Simulation summary

At the HSE06 level, monoclinic SnS2 (P21/c, no. 14) shows a calculated minimum vertical band gap of 3.130 eV. In experiments on SnS2 (CdI2 type, P-3m1), the smallest direct gap is 2.88 eV (single crystal, forbidden direct transitions, optical absorption).
According to HSE06+D3(BJ), triclinic C6H12O2 (P-1, no. 2) (remark: doubtful) has a conduction-band effective mass of 3.19 m0.
At the HSE06+D3 level, monoclinic C16H8Br2P2O2 (P21/c, no. 14) (remark: doubtful: the cells may differ in a second way, such as a distortion that only some of them made, so their differences needn't come from the stated change) shows a mean first-shell distance at the P site of 1.751 Å.
At the PET-OMat-S+D3(BJ) (machine-learned potential) level, monoclinic XeC2O4F2 (C2/m, no. 12) (pressurized to 0.5 GPa) shows a mean atomic volume of 17.7 Å³ per atom.
According to PBEsol, monoclinic TiPt2TeSe5 (Cm, no. 8) (remark: without LO-TO splitting) has a top zone-centre optical mode of 325 1/cm.
At the AM05 level, tetragonal Sn3Mg5 (P4/mmm, no. 123) shows an electronic density of states near the Fermi level (within about 0.2 eV) of 0.416 states/eV per atom.
At the optB88-vdW level, trigonal TaCrMo2N4 (P-3m1, no. 164) shows a mean atomic volume of 9.9 Å³ per atom.
According to r²SCAN, Ge2AsP (Amm2) has a mean atomic volume of 19.1 Å³ per atom.
According to PBEsol, La4CoBi2 (Cmmm) has a polycrystalline transverse sound velocity of 1.651 km s⁻¹ and a Debye temperature from elastic constants of 178.1 K.
According to PET-OMat-S (machine-learned potential), cubic SnAuAg (F-43m, no. 216) (remark: without LO-TO splitting) has a top zone-centre optical mode of 121 1/cm.
At the WC level, trigonal Zn8Mn3Hf (P3m1, no. 156) shows a calculated bandgap energy of 0.00 eV.
According to LDA, orthorhombic Hg3MgSe2Te2 (Cmmm, no. 65) has an electronic density of states near the Fermi level (within about 0.2 eV) of 0.389 states/eV per atom.
According to RPA@r²SCAN, IrGe (F-43m) has an E − E(Pnma) of 621.1 meV atom⁻¹.
At the PBEsol level, monoclinic Al2Tl2SeS3 (C2/m, no. 12) shows a calculated bandgap energy of 2.00 eV.
According to MACE-MPA-0 (machine-learned potential), Fe6Mn5Ni (Immm) has a lowest optical-branch frequency at the BZ center (negative for an imaginary mode) of 105.6 1/cm.
According to vdW-DF3-opt2, tetragonal ReLaRb2N4 (I-4, no. 82) has a calculated bandgap energy of 1.88 eV.